{"compound": "Mg6Al2O9", "space_group": "P-31m", "method": "r2SCAN", "volume [Å³ per atom]": 9.2}
{"compound": "KNdTi₂O₆", "space_group": "P2/m", "method": "r2SCAN", "energy of formation [eV per atom]": -3.25}
{"compound": "Ti2CuN", "space_group": "P63/mmc", "method": "r2SCAN", "volume [Å³ per atom]": 12.4}
{"compound": "palladium(IV) oxide(010)", "space_group": "Pnnm", "method": "r2SCAN", "work function [eV]": 7.18}
{"compound": "NaZn₃AlS₅(010)", "space_group": "Pmn2₁", "method": "r2SCAN+rVV10", "ionization potential [eV]": 3.94}
{"compound": "LaYNi₃", "space_group": "R3̄m", "method": "PBE", "density [g/cm³]": 6.39, "energy above competing phases [meV/atom]": 73, "cohesive energy [eV/atom]": 4.86, "states at Fermi level [per eV per atom]": 1.28}
{"compound": "LaPdBi", "space_group": "F4̄3m", "method": "r2SCAN+rVV10", "volume [Å³ per atom]": 27.2}
{"compound": "Be₉Te₆Se₂Br₂", "space_group": "Pmm2", "method": "DD-r2SCANH with spin-orbit coupling", "excess of the least direct gap over the band gap by DD-r2SCANH [eV]": 0.00}
{"compound": "KZnP", "space_group": "P-6m2", "system": "gap: HSE06, wavelength: 589, thickness: 500", "method": "r2SCAN with independent particles and HSE06's gap", "spread of the onset of absorption between polarisations [eV]": 1.27, "absorption coefficient at 589 nm [per μm]": 3.22, "limiting solar efficiency of a film 500 nm thick [%]": 25.1, "electronic permittivity by independent particles": 6.75}
{"compound": "CaPtBe", "space_group": "I4₁md", "method": "r2SCAN+rVV10", "energy of formation [eV per atom]": -0.68}
{"compound": "ordered Mg₀.₅Cd₀.₅(100)", "space_group": "Pmma", "method": "RPBE", "remark": "relaxed again to a volume 8% larger than its try's", "adsorption energy of Cl by RPBE [eV]": -1.36}
{"compound": "YHfSi", "space_group": "I4/mmm", "method": "r2SCAN", "energy of formation [eV per atom]": -0.65}